Σ9 (221)[1-10] symmetric tilt GB in fcc Ag with substitutional Ga, 80-site bicrystal (narrowest width 5.8 Å, GBs 14 Å apart) with one Ga per 0.51 nm² of GB, stretched normal to the GB plane at 0 K with the lateral cell vectors frozen by r2SCAN (remark: not checked against measurements) -> last normal stress before it first gives way 7.4 GPa